DFT results

At the SCAN level, monoclinic AlLuTa2O8 (P2) shows a computed smallest direct gap of 4.423 eV. According to SCAN, trigonal ordered Cd0.5Zn0.5Te (P3m1) has a computed smallest direct gap of 1.063 eV. According to GGA-PBE, kyanite (Al2SiO5) (P-1) has a computed smallest direct gap of 5.928 eV. Measurements on it find a band gap of 9.4 eV (kyanite, 300 K, normal-incidence specular reflectance). According to HSE, cubic LiHgP (F-43m) (biaxially strained by +3% in the (111) plane) (remark: doubtful: the gap is so narrow that the bands may be crossed or inverted) has a computed smallest direct gap of 0.162 eV. At the MS2 level, orthorhombic Ga2AlAsSb2 (Imm2) (biaxially strained by -3% in the (001) plane) shows a computed smallest direct gap of 0.567 eV. At the HSE level, cubic Ag2LiScCl6 (Fm-3m) (pressure: 1.5 GPa) shows a computed smallest direct gap of 3.167 eV. According to GGA-PBE, trigonal InGaAlN3 (P3m1) has a computed smallest direct gap of 0.835 eV. According to HSE06@PBE, trigonal PbHgSe2 (P3m1) has a computed smallest direct gap of 1.323 eV. At the GGA-PBEsol level, cubic indium monophosphide (F-43m) shows a computed smallest direct gap of 0.568 eV. Measurements on InP (F-43m) find a band gap of 1.41 eV. At the vdW-DF-cx level, Al5PAs4 (R3m) (+0.5% biaxial strain in the (0001) plane) shows a computed smallest direct gap of 2.015 eV. At the HSE level, monoclinic MgHfTa2O8 (P2) shows a computed smallest direct gap of 5.617 eV. According to HSE06@PBE, triclinic CdZnPt2F12 (P-1) (biaxially strained by -4.5% in the (001) plane) has a computed smallest direct gap of 4.110 eV. According to PBE0, pre-perovskite lead(II) titanate has a computed smallest direct gap of 4.372 eV. According to GGA-PBE, rhombohedral MgZnTi2O6 (R3) (biaxially strained by +1% in the (0001) plane) has a computed smallest direct gap of 3.276 eV. At the GW (G0W0 from PBE) level, diamond (carbon) (pressure: 9 GPa) shows a computed smallest direct gap of 7.418 eV. When C (diamond, Fd-3m) at ambient pressure is measured, the smallest direct gap is 7.12 eV (onset of direct absorption, natural diamond, optical absorption). At the GW (G0W0 from PBE) level, cubic calcium monoselenide (CaSe) (Fm-3m) (fixed CaS cell) shows a computed smallest direct gap of 4.522 eV. In experiments on unstrained CaSe (NaCl structure, Fm-3m), the smallest direct gap is 4.9 eV (2 K, at X). According to GW (G0W0 from PBE), tetragonal GaPSe4 (I-4) has a computed smallest direct gap of 2.940 eV. At the HSE level, NaSnP (P63mc) (+3% biaxial strain in the (10-10) plane) shows a computed smallest direct gap of 1.484 eV. At the GLLB-SC level, defect chalcopyrite cadmium gallium telluride (I-4) (+1.5% strain along [001], no Poisson relaxation) shows a computed smallest direct gap of 1.702 eV. According to GGA-PBEsol, rhombohedral Li2BiNbO6 (R3) (+1.5% strain along [0001], no Poisson relaxation) has a computed smallest direct gap of 1.607 eV. According to HSE, orthorhombic ordered Mg0.25Zn0.75F2 (Immm) has a computed smallest direct gap of 6.664 eV. At the PBE0@PBE level, tetragonal Ba2HfZrO6 (P4/mmm) (pressure: 1.5 GPa) shows a computed smallest direct gap of 6.101 eV. According to GGA-PBEsol, a 2D slab of WMoS2Se2 has a computed smallest direct gap of 1.748 eV. According to B3LYP, monoclinic ordered Si0.5Ge2.5N4 (Pm) (biaxially strained by +1.6% in the (001) plane) has a computed smallest direct gap of 4.286 eV.